Computed values

Crystal, Symmetry, Functional, Remark, Enthalpy of mixing ΔH_mix from the Pmma end members HfNiBi and HfNiSb [meV per atom]
Hf2Ni2BiSb, "C2/m, #12", r²SCAN+D3(BJ), doubtful: the cell and its end members may not have kept one structure, -3.803